Computed values

| crystal | space group | functional | result |
|---|---|---|---|
| Ba₂PtAuAs₂ | P6̄m2, no. 187 | SevenNet-0 (machine-learned potential) | C44 17.50 GPa |
| Li₄TaBiNbVO₁₂ | R3, no. 146 | MACE-MPA-0 (machine-learned potential) | C44 36.64 GPa; maximum zone-centre phonon frequency ω_max of the modelled cell 859.3 cm⁻¹; formation energy referenced to the R3 phases of Li₄TaBiNb₂O₁₂ and Li₄TaBiV₂O₁₂ 11.37 meV atom⁻¹; Voigt-Reuss-Hill Poisson ratio ν_VRH 0.312; polycrystalline longitudinal sound velocity 5.242 km s⁻¹; aggregate shear-wave velocity VS 2.740 km s⁻¹ |
| CuGaS₂ | P3m1, no. 156 | SevenNet-0 (machine-learned potential) | C44 21.66 GPa |
| chalcopyrite MgSiP₂ | I4̄2d, no. 122 | GGA-PBEsol | C44 49.62 GPa; Voigt-Reuss-Hill Poisson ratio ν_VRH 0.315; polycrystalline longitudinal sound velocity 7.164 km s⁻¹; aggregate shear-wave velocity VS 3.723 km s⁻¹; Debye temperature derived from elastic moduli 451.7 K |
| WGeSi | I4mm, no. 107 | PET-OMat-S (machine-learned potential) | C44 142.2 GPa |
| RuCuAl₄ | I422, no. 97 | PET-OMAD-S (machine-learned potential) | C44 42.34 GPa |
| ZrTa5C6 | P-3m1 | PET-MAD-S 1.6 (machine-learned potential) | C44 204.2 GPa; Voigt-Reuss-Hill Poisson ratio ν_VRH 0.255 |
| Zr₃CN₂ | I4/mmm, no. 139 | PET-OMat-S (machine-learned potential) | C44 130.9 GPa |
| In4B4N4As3P | P3m1 | PET-OMat-S (machine-learned potential) | C44 47.87 GPa; maximum zone-centre phonon frequency ω_max of the modelled cell 906.8 cm⁻¹; formation energy referenced to the P3m1 phases of InBNP and InBNAs -0.042 meV atom⁻¹ |
| α-PbO | - | PBE+D3(BJ) | C44 16.48 GPa |
| Co₆NiPdSi₈ | R3, no. 146 | GFN1-xTB (tight binding) | C44 61.08 GPa; maximum zone-centre phonon frequency ω_max of the modelled cell 391.0 cm⁻¹; formation energy referenced to the R3 phases of Co₃NiSi₄ and Co₃PdSi₄ 0.025 meV atom⁻¹; Voigt-Reuss-Hill Poisson ratio ν_VRH 0.345; polycrystalline longitudinal sound velocity 6.042 km s⁻¹; aggregate shear-wave velocity VS 2.937 km s⁻¹ |
| Sn4S4Te3Se | P3m1 | PET-MAD-S 1.6+D3(BJ) (machine-learned potential) | C44 8.62 GPa |
| MoGeSi | I4mm, no. 107 | PET-OMat-S (machine-learned potential) | C44 147.5 GPa |
| ScZrRu₃Ni₃ | P4̄m2, no. 115 | MACE-MPA-0 (machine-learned potential) | C44 95.37 GPa; Voigt-Reuss-Hill Poisson ratio ν_VRH 0.323 |
| BiSbSe₃ | R3m, no. 160 | PET-OMat-S+D3(BJ) (machine-learned potential) | C44 22.12 GPa; Voigt-Reuss-Hill Poisson ratio ν_VRH 0.286 |
| GeI₂ | R3̄m, no. 166 | DFT-LDA | C44 6.00 GPa; Voigt-Reuss-Hill Poisson ratio ν_VRH 0.282 |